Simulation summary

HSE06 gives the Zr$_{Hf}$-F$_{O}$ complex in m-hafnium oxide (charge 0, spin 1/2, on the O site with 3 Hf at a mean 2.08 Å, about C1 symmetry, nucleus: Zr with 6 O at 2.13 to 2.27 Å and 1 F at 2.22 Å, part of the defect and with the most spin) a Voronoi spin population of the atom of 0.533 electrons, a s contribution to the site's PAW-sphere spin magnetisation of 0.042 electrons, a p contribution to the site's PAW-sphere spin magnetisation of -0.001 electrons, a d contribution to the site's PAW-sphere spin magnetisation of 0.408 electrons and a f component of the site's PAW-sphere spin magnetisation of 0.001 electrons.
RPBE on rescaled r²SCAN geometries gives diffusion of interstitial S in platinum dialuminide in Fm$\bar{3}$m (at the energy minimum S displaces one Pt atom and sits on its lattice site) (remark: not checked against measurements; the lowest interstitial has a host atom off its site, which may take a high barrier to reach; in the undisturbed crystal it would dissolve less, bind to vacancies much more strongly and perhaps move faster) a migration barrier for 3D diffusion without ZPE correction of 1.96 eV and an E$_{m}$ for 3D diffusion (incl. r2SCAN ZPE) of 1.97 eV.
LAK on r²SCAN geometries gives an O atom (bonded to 3 Ga; 3.10 Å from the defect) at interstitial H (charge -1; as a hydroxyl; nearest metals Ga at 2.5 Å, Zn at 2.5 Å, Ga at 2.6 Å, Ga at 2.7 Å and Ga at 2.9 Å) in amorphous GaZnO_x (Ga/Zn = 5/1) (remark: such values missed their lab check; a learned potential made the glass; metals trap two of the electrons) a ¹⁷O QCC (C_Q) of 5.32 MHz.
r²SCAN ΔSCF predicts that an O atom (bonded to 3 Hf at 2.01 to 2.15 Å; 2.7 Å from the defect's centre; 4.3 Å into the monoclinic HfO2(010) from the electrode's outer plane) at N on O's site (2.1 Å into the monoclinic HfO2(010) from the electrode's outer plane) in a stack of m-HfO$_{2}$(010) with TiN(001) top and bottom electrodes and 3.7 additional O atoms per nm² (remark: atoms' shifts narrowly missed their lab check; one small model of the interface; the shift's zero is unsure by a few tenths of an eV) has an O 1s binding energy shift referenced to the average in defect-free monoclinic HfO$_{2}$(010) at 3–5.5 Å from the metal of -0.42 eV.
HSE06 predicts that the Si$_{Al}$-N$_{O}$ complex in theta-alumina (charge +1, spin 1/2, on the Al site with 4 O at a mean 1.77 Å and the O site with 3 Al at a mean 1.79 Å, about C1 symmetry, nucleus: O with 1 Si at 1.64 Å and 2 Al at 1.97 to 1.98 Å, 2.69 Å from the atom with the most spin) (remark: the sign means little, as η is near 1) has a C$_{Q}$(¹⁷O) of -3.92 MHz and a nuclear quadrupole coupling asymmetry η of 0.94.
HSE06-D3(BJ)//r²SCAN+rVV10 gives the reaction Hf(Me2amd)* + 3 F* → Hf vacancy + HfF3(Me2amd)(g) (Me2amd = N,N'-dimethylacetamidinate) at a top Hf atom (originally bonded to 6 F) on HfF$_{4}$($\bar{1}$11) (lateral cell area of 1.78 nm²) (remark: not checked against measurements) a desorption energy of the etching product of 3.57 eV.
HSE06 gives O_i near the a-La$_{2}$O$_{3}$/a-SiO$_{2}$ interface (2.0 Å into the amorphous SiO2 from interface 1, bonded to 1 La + 1 O + 1 Si at charge 0, bonded to 2 Si at charge -2) (remark: one site in one model) a net magnetic moment (spin only) in charge state -2 of 0.00 Bohr magnetons, a closest-neighbor bond length of the O atom, to Si, charge state -2 of 1.622 Å and an IAO-based partial atomic charge on O at total charge -2 of -0.93 e.
PBEsol on HSE06 geometries gives the O$_{i}$-Hf$_{Zr}$ complex in monoclinic zirconia in P2$_{1}$/c (defect charge +1, electron spin 1/2, point symmetry ~C1) (remark: this charge is never the stable one) a total spin-up minus spin-down population of the Hf atoms of 0.00 electrons, a total spin-up minus spin-down population of the O atoms of 1.01 electrons and a total spin-up minus spin-down population of the Zr atoms of -0.01 electrons.
RPBE on r²SCAN geometries predicts that a primary knock-on molybdenum atom in molybdenum disulfide (2H phase, one run with a 15.7 eV PKA bonded to 6 S atoms, 150-atom cell at 0 K, r2SCAN+rVV10 lattice constants, PKA launched ~3° off [0001] and 48° from the vector to a bonded neighbour, aimed 0.2 Å wide of the S atom 4.7 Å in front) (remark: not checked against measurements) has a maximum potential energy along the trajectory relative to the perfect crystal of 12.31 eV.
r²SCAN-D4/SMD//B3LYP-D4 predicts that water-induced Sc–O bond scission in aqueous Sc(OH)$_{2}$(H$_{2}$O)-OSc(OH)$_{2}$(H$_{2}$O) (a molecular model of Sc$_{2}$O$_{3}$) (extra explicit H2O: 3, medium: pure water, reaction: hydrolysis) (remark: this method missed its lab check; includes the metal's uptake of water; the metal may hold too few waters; forms with a further bridge, which can be much lower, were left out) has a ΔG of the reactant complex vs. separated reactants (25 °C) of -67.5 kJ/mol, a Gibbs free energy of activation for Sc–O bond cleavage at 25 °C relative to the separated reactants of -37.7 kJ/mol and a G$_{rel}$ of the product complex (25 °C, reference: infinitely separated reactants) of -45.5 kJ/mol.
r²SCAN+rVV10 predicts that a short-circuited Ni(001)/PbZr$_{0.5}$Ti$_{0.5}$O$_{3}$(001)/Ni(001) capacitor with a tetragonal P4mm film (16 cation planes thick, ending in (Zr,Ti)O2 below and PbO above, ordered alloy, fcc Ni strained to fit the film, single domain, at the bottom electrode) (remark: this method missed its lab check; an interface reacted; carriers spilled into the film in r2SCAN+rVV10, so barriers and fields reflect a pinned band edge, not the interface; includes any change in the interface's bonding) has a change in electron Schottky barrier height on polarization reversal (P away from minus toward the electrode) of 1.74 eV and a λ$_{eff}$ of 0.101 Å.
r2SCAN predicts that a Zn atom (bonded to 4 O; 3.36 Å from the defect) at an O vacancy with one H 2.1 Å away (charge -1; as H on metal; the missing O was bonded to 2 Ga and 1 Zn; the metals nearest to the vacant site are Ga at 1.6 Å, Zn at 1.9 Å, Ga at 1.9 Å, Ga at 2.7 Å and Zn at 3.4 Å) in non-crystalline In–Ga–Zn oxide with [In]:[Ga]:[Zn] = 2:1:1 (remark: not checked against measurements; a learned potential made the glass; it may ionize in a larger cell; metals trap two of the electrons, and in HSE06 such forms are almost never as stable as charge +1; without the cell's charged background, about 0.2 eV higher per unit of positive charge; with the core hole its sign may differ) has an initial-state contribution to the Zn 1s binding energy shift from the average over Zn atoms in the defect-free film of 0.20 eV and an initial-state ΔBE(Zn 1s) vs. the same atom without the defect of 0.01 eV.
r²SCAN+rVV10 gives the reaction Si-O + HBr → Si-Br + H-O of one molecule with one Si-O bond in HfSiO$_{4}$ in non-crystalline form (at one 1.6 Å bond picked for a low transition state and for a low product, with the attacked Si bonded to 4 O, and the leaving O to 2 Si at an angle of 130° to the bond, with the molecule beside it, before it reacts) (remark: a learned potential made the glass; other bonds change too) a QTAIM charge of the attacked Si center of 3.25 e, a QTAIM charge of the leaving O atom of -1.64 e, a net Bader charge on the reacting molecule's Br of -0.13 e and an atoms-in-molecules (AIM) net charge of the transferred hydrogen of 0.20 e.
DD-r²SCAN predicts that the V$_{N}$-Sc$_{Ga}$ complex in wurtzite gallium nitride (ground-state configuration in each charge state) (remark: the spin is unsure; not checked against measurements) has a charge-state transition level (0/−) referenced to the VBM of 3.32 eV, a pressure coefficient of ε(0/-1) − E$_{V}$ of 7 meV/GPa and a pressure coefficient of the energy separation from the (0/-1) level up to the CBM of 31 meV/GPa.
ωB97M-V/C-PCM//B3LYP-D4 with no outer waters gives the complexation reaction [Ti(H$_{2}$O)$_{6}$]³⁺ + C$_{4}$H$_{4}$O$_{6}$²⁻ = [Ti(C$_{4}$H$_{4}$O$_{6}$)(H$_{2}$O)$_{4}$]⁺ + 2 H$_{2}$O in water (ligand, in any protonation state: L-tartrate) (remark: the same calculation in ωB97M-V/SMD missed its lab check) a log K for binding at 25 °C of 32.4.
PBEsol on rescaled r²SCAN geometries predicts that N at a vacancy trap on the Al sublattice of Ni$_{2}$Al$_{3}$ in P$\bar{3}$m1 (N at V_Al, lowest-energy of the inequivalent Al sites, CN = 4 Al, one Ni shifted from its own sublattice to an Al site, E$_{f}$ of V_Al included, μ_N from NH$_{3}$ releasing H$_{2}$, μ_Al from pure Al) (remark: not checked against measurements) has a heat of solution without zero-point correction of 3.91 eV and a solution energy E$_{sol}$ with r²SCAN ZPE of 3.50 eV.